α-alumina, vacant Al site neighboring a N dopant on an O site, q = -3, point group C1 by PBEsol at r2SCAN's lattice -> ⟨d(N–Al)⟩ over 3 Al neighbors of the defect N 1.846 angstrom